DFT results

amorphous Hf2Si2O5N2, C on N's site, mean over sites by HSE06 (remark: this method missed its lab check in oxides; a learned potential made the glass) → Et − EV, vertical transition 0 → -1 2.89 eV, vertical charge transition level below the CBM, charge 0 to -1 1.50 eV, Et − EV, vertical transition -1 → 0 0.66 eV, vertical charge transition level below the CBM, charge -1 to 0 3.72 eV